Simulation summary

Within r2SCAN+D3(BJ)-ATM, Cs₂SeF₂Br₂Cl₂ (Fmmm, No. 69) (remark: doubtful: the cell and its end members may not have kept one structure) is found to have an energy of mixing from Cs2SeF2Cl4 and Cs2SeF2Br4 in the I4/mmm structure of -0.839 meV/atom.